vdW-DF2 predicts that dicobalt hexacarbonyl tert-butylacetylene adsorbed on bare cubic TaN(100), distorted (associative (non-dissociative) adsorption at 0.65 nm⁻²) (remark: partly dissociated, with a bond stretched by over 18%; the thin slab distorts; the surface is metastable, as it has a lower form) has a closest bonding distance of adsorbate C to surface Ta of 2.27 angstrom.